First-principles data

crystal, space group, functional, result, experiment
orthorhombic Sc₃TaN₄, Cmmm, "phonons alone in PBEsol, at 300 K", mean free path of electrons at 300 K 8.7 nm, -
SrPd5Ge2, Immm, "phonons alone in r2SCAN, at 300 K", mean free path of electrons at 300 K 8.3 nm; phonon-limited resistivity at 300 K 22.96 μΩ cm, -
tetragonal Li₂PdH₂, I4/mmm, "phonons alone in PBEsol, at 300 K", mean free path of electrons at 300 K 34.2 nm, -
orthorhombic NbRhP, Pnma, "phonons alone in PBEsol, at 300 K", mean free path of electrons at 300 K 1.3 nm, -
cubic La₄N₃F, Pm-3m, "phonons alone in PBEsol, at 300 K", mean free path of electrons at 300 K 4.5 nm, -
tetragonal BaMg₂Si₂, I4/mmm, "phonons alone in PBEsol, at 300 K", mean free path of electrons at 300 K 9.6 nm, -
monoclinic Ti₂Mo₂C₃, C2/m, "phonons alone in r2SCAN, at 300 K", mean free path of electrons at 300 K 7.5 nm; phonon-limited resistivity at 300 K 21.45 μΩ cm, -
α-niobium hemicarbide, Pnma, "phonons alone in PBEsol, at 300 K", mean free path of electrons at 300 K 10.1 nm, -
CrB-type tantalum monoboride, -, "the Boltzmann equation for a metal (on r2SCAN's electron-phonon coupling, with PBEsol's spin-orbit correction)", "mean free path of electrons at 300 K 16.5 nm; phonon-limited resistivity at 300 K 11.14 μΩ cm; resistivity at 300 K of a square wire 8 nm wide in r2SCAN, with any correction for spin-orbit coupling 26.0 μΩ cm; Drude lifetime of the electrons at 300 K in r2SCAN, with any correction for spin-orbit coupling 21.0 fs; ratio of the highest to the lowest resistivity by direction in r2SCAN, with any correction for spin-orbit coupling 1.48; phonon-limited resistivity at 300 K along the best direction in r2SCAN, with any correction for spin-orbit coupling 9.93 μΩ cm", resistivity = 100 μΩ cm (293 K)
rhombohedral TiVC₂, R-3m, "phonons alone in r2SCAN, at 300 K", mean free path of electrons at 300 K 4.1 nm; phonon-limited resistivity at 300 K 27.63 μΩ cm, -
CaMgPt, Pnma, "the Boltzmann equation for a metal (on r2SCAN's electron-phonon coupling, with PBEsol's spin-orbit correction)", "mean free path of electrons at 300 K 17.7 nm; phonon-limited resistivity at 300 K in r2SCAN, with any correction for spin-orbit coupling 12.74 μΩ cm; resistivity at 300 K of a square wire 8 nm wide in r2SCAN, with any correction for spin-orbit coupling 23.7 μΩ cm; Drude lifetime of the electrons at 300 K in r2SCAN, with any correction for spin-orbit coupling 24.8 fs; ratio of the highest to the lowest resistivity by direction in r2SCAN, with any correction for spin-orbit coupling 1.17; phonon-limited resistivity at 300 K along the best direction in r2SCAN, with any correction for spin-orbit coupling 11.79 μΩ cm", -
tetragonal Li₃Cd, I4/mmm, "phonons alone in PBEsol, at 300 K", mean free path of electrons at 300 K 9.1 nm, -